reaction Rh(C2H4)2(acac)* → Rh(CH3C(O)CHC(CH2)O)(C2H4)2* + H* on Rh(211) precovered with 7.9 NH per nm², 1.78 nm² cell, acac: acetylacetonate / r2SCAN+rVV10//rev-vdW-DF2 (remark: the same calculation in rev-vdW-DF2 missed its lab check on clean surfaces' barriers; the slab's lower magnetic state isn't used) / reaction barrier measured from the adsorbed reactant: 1.39 eV / transition-state energy referenced to the vapor-phase reactant: -0.18 eV
the reaction Al(dmap)(CH3)2* → Al(dmap)(CH3)* + CH3* on Al-terminated Ni2Al3(10-11), dmap: 1-dimethylamino-2-propoxide / optB88-vdW//rev-vdW-DF2 (remark: the same calculation in rev-vdW-DF2 missed its lab check; the saddle has no imaginary mode on a rigid slab) / reaction barrier measured from the adsorbed reactant: 0.37 eV / transition-state energy referenced to the vapor-phase reactant: -1.31 eV